Simulation summary

- CdAl4O7 (space group C2/c, No. 15), +1.2% strain applied along the [100] axis: rSCAN (remark: doubtful) mh* (harmonic average over directions) 1.603 m_0
- YLuAl2O6 (space group P-3m1, No. 164), +1.6% biaxial strain parallel to (0001), zero out-of-plane strain: DFT-PBE mh* (harmonic average over directions) 1.206 m_0, mean in-plane stress σ∥ (positive = tensile) 5.588 GPa
- PbSn3O4 (space group Cm, No. 8), at a pressure of 2 GPa: rev-vdW-DF2 mh* (harmonic average over directions) 1.180 m_0
- Ta3SbO10 (space group Pmm2): DFT-PBEsol mh* (harmonic average over directions) 2.064 m_0